trigonal NiPtSi (space group P3m1) by vdW-DF-C09 => volume 13 Å³/atom